First-principles data

tetragonal ytterbium iron germanide (YbFe2Ge2) in I4/mmm by DFT (r2SCAN) (remark: 4f moments left out) => magnetic moment 0.8 Bohr magnetons per atom
rhombohedral potassium iridium fluoride (KIrF6) in R-3m by DFT (r2SCAN) => magnetic moment 0.2 Bohr magnetons per atom
monoclinic intermetallic Mn2Pd3Au6(001) surface in C2/m, 9.8 Å slab by WC => magnetic moment 0.8 Bohr magnetons per atom
Fe2CoNi3 in Cmmm, (100) surface, 6.9 Å film by r2SCAN+rVV10 => magnetic moment 1.7 Bohr magnetons per atom